crystal  system  theory  remark  result
Au diffusing along the Rh(111)/TiN(111) CSL interface (Ti termination)  matched at 16:13 surface cells, rotated by 13.9°, TiN strained by -0.4% and -0.4%  r²SCAN  this method missed its lab check; an idealized interface  ΔE_sub of Au relative to the most stable Au state there 0.00 eV
exchange reaction In(CH3)2F(g) + Al(CH3)3(g) → In(CH3)3(g) + Al(CH3)2F(g)  -  ωB97X-D3(BJ)  -  In–F bond distance (reacting bond, first reactant) 1.98 Å; In–F Mayer bond order in the first reactant (reacting bond) 0.78; Hirshfeld atomic charge on indium in reactant 1 0.68 e; second reactant's reacting Al–C bond length 1.96 Å; Mayer bond order of the reacting Al-C bond in the second reactant 1.05; q(Al) (Hirshfeld, second reactant) 0.59 e